amorphous HfO₂ surface with an OH density of 6.7 nm⁻², Hf(NO3)4 adsorbed on a full inhibitor layer of butanethiol (bound by BuSH + OH* → C4H9S* + H2O; 3.3 per nm²), less one molecule per cell,, 1.19 nm² surface unit cell; rev-vdW-DF2//r2SCAN+rVV10 (remark: not checked against measurements; one patch of a glass that a learned potential made); adsorption energy of the intact molecule, negative when bound -1.44 eV